Q: What does r²SCAN on HSE06 geometries give for substitutional aluminum on the hafnium site paired with substitutional lutetium on the hafnium site in baddeleyite-type hafnium oxide (charge -1, spin 1/2, about C1 symmetry, nucleus: O with 3 Hf at 2.04 to 2.13 Å, 4.92 Å from the atom with the most spin) (remark: this charge is never the stable one)?
A: The N↑ − N↓ in the atom's Voronoi cell is 0.016 electrons.

Task: estimate the DD-PBE0 on HSE06 geometries result for substitutional nitrogen on the oxygen site paired with substitutional nitrogen on the oxygen site in cubic indium oxide (charge +2, spin 1, about C2 symmetry, nucleus: In with 6 O at 2.12 to 2.23 Å, 4.83 Å from the atom with the most spin, mean of 2 alike).
Answer: N↑ − N↓ in the atom's Voronoi cell 0.001 electrons

Q: What does PBEsol on HSE06 geometries give for substitutional gallium on the zirconium site paired with substitutional tantalum on the zirconium site in monoclinic zirconia (No. 14) (charge +1, spin 1/2, about C1 symmetry, nucleus: Ta with 7 O at 1.95 to 2.26 Å, part of the defect, 4.1 Å from the atom with the most spin) (remark: a lower, rearranged state exists)?
A: The N↑ − N↓ in the atom's Voronoi cell is -0.001 electrons.

Task: estimate the HSE result for substitutional silicon on the aluminum site paired with substitutional zinc on the aluminum site in alpha-alumina (No. 167) (charge +1, spin 1/2, about C1 symmetry, nucleus: Si with 6 O at 1.73 to 1.88 Å, part of the defect, 3.23 Å from the atom with the most spin).
Answer: N↑ − N↓ in the atom's Voronoi cell 0.000 electrons

Q: What does HSE give for substitutional cobalt on the silicon site in 3C-silicon carbide (3C polytype, charge 0, spin 1/2, about Cs symmetry, nucleus: Si with 4 C at 1.87 to 1.89 Å, 3.13 Å from the atom with the most spin, mean of 2 alike)?
A: The N↑ − N↓ in the atom's Voronoi cell is 0.012 electrons, the PAW-sphere s spin population of the atom is 0.003 electrons and the net p-electron spin within the atom's projector augmented-wave sphere is 0.006 electrons.

Q: What does HSE give for substitutional technetium on the germanium site in rutile germanium dioxide (No. 136) (charge 0, spin 3/2, about D2h symmetry, nucleus: Tc with 6 O at 1.97 to 1.98 Å, part of the defect and with the most spin)?
A: The N↑ − N↓ in the atom's Voronoi cell is 2.379 electrons, the PAW-sphere s spin population of the atom is 0.011 electrons, the net p-electron spin within the atom's projector augmented-wave sphere is 0.008 electrons, the d-projected spin magnetization within the atom's PAW sphere is 2.287 electrons and the f-orbital spin population in the atom's PAW sphere is 0.002 electrons.

Task: estimate the r²SCAN on HSE06 geometries result for sulfur at a substitutional site paired with an interstitial fluorine atom in diamond cubic silicon (charge 0, spin 1/2, about Cs symmetry, nucleus: Si with 1 F at 1.62 Å and 3 Si at 2.32 to 2.33 Å, 4.42 Å from the atom with the most spin) (remark: probably depends on the cell's size; sensitive to the k-mesh).
Answer: N↑ − N↓ in the atom's Voronoi cell 0.021 electrons

Q: What does r²SCAN on HSE06 geometries give for substitutional chromium on the tin site in rutile tin dioxide (charge -1, spin 3/2, about D2h symmetry, nucleus: Sn with 6 O at 2.04 to 2.09 Å, 3.68 Å from the atom with the most spin, mean of 4 alike)?
A: The N↑ − N↓ in the atom's Voronoi cell is 0.002 electrons.